Computed values

DFT-r2SCAN gives MnTcTa₂ (space group No. 225) an average volume per atom of 15.1 Å³ per atom. an independent-particle absorption spectrum (r²SCAN, shifted to HSE06's gap) gives Nb₂O₅ (space group No. 92) a birefringence Δn at 589 nm of 0.071, a n(589 nm) of 2.23 and a calculated energy of the absorption threshold above the fundamental gap of 0.99 eV. Experiment gives Nb2O5 (B, C2/c) a refractive index of 2.64 (at 632.8 nm). DFT-r2SCAN predicts that C15 Au₂Na has a formation energy per atom of -0.39 eV atom⁻¹. DFT-r2SCAN gives Nb₃Ta₂ (space group No. 139) an average volume per atom of 18.0 Å³ per atom. r²SCAN with independent particles and HSE06's gap, where absorption reaches 1 per μm gives AgMoO₆As (space group No. 33) a photon energy at which the absorption coefficient reaches 1 μm⁻¹ of 3.47 eV. DFT-r2SCAN gives ScSrS₂ (space group No. 166) a formation energy per atom of -2.21 eV atom⁻¹. r²SCAN+D4 predicts that VO2(OH) (space group Cc) has a ρ of 3.64 g/cc. DFT-r2SCAN predicts that YLa₃I₂O₁₂Cl₂ (space group No. 18) has a ρ of 5.41 g/cc, a decomposition energy ΔEd (compound minus competing phases) of 17 meV atom⁻¹ and an atomisation energy per atom of 4.93 eV atom⁻¹. DFT-r2SCAN predicts that Ti₄O₅ (space group No. 87) has a square root of the Fermi-surface average of v_F² of 4.70 10⁵ m/s. r²SCAN+rVV10 gives LuRbI₃ (space group No. 194) a smallest principal value of ħω_p of 1.16 eV and a flat-surface solar absorptance of 80 %. DFT-r2SCAN predicts that Ta₂BC (space group No. 63) has a net magnetic moment μ of 0.00 μB per atom. DFT-r2SCAN gives Sc2Ir5GaB2 (space group P4/mbm) a frequency of the highest optical mode at q = 0 neglecting LO–TO splitting of 573 cm⁻¹, a frequency of the lowest-lying optical mode of 80 cm⁻¹ and a Sc vibrational wavenumber (in phase with its own images) of 230 cm⁻¹. HSE06+D3 gives wurtzite InSb (space group P63mc) a net magnetic moment μ of 0.00 μB per atom. DFT-r2SCAN predicts that Rh₂FeSc (space group No. 225) has an average volume per atom of 14.8 Å³ per atom. DFT-HSE06 predicts that HgTl₂SiS₄ (space group No. 121) has an average volume per atom of 25.4 Å³ per atom. r²SCAN+rVV10 predicts that Zn₅O₄Cl₂ (space group No. 115) has a ρ of 4.81 g/cc, a decomposition energy ΔEd (compound minus competing phases) of 39 meV atom⁻¹ and an atomisation energy per atom of 3.60 eV atom⁻¹.